First-principles data

1. Au2In6Sn (space group P-3m1, no. 164), P3m1 ordering, 17% unlike pairs: GGA-PBE (remark: doubtful: it includes the strain energy of another functional's geometry) energy relative to the P-3m1 order with 33% unlike pairs -1.560 meV/atom
2. LaIn2N3 (space group P-3m1, no. 164), P3m1 ordering, 17% unlike pairs: PBE+D4 (remark: doubtful: it includes the strain energy of another functional's geometry) energy relative to the P-3m1 order with 33% unlike pairs 31.14 meV/atom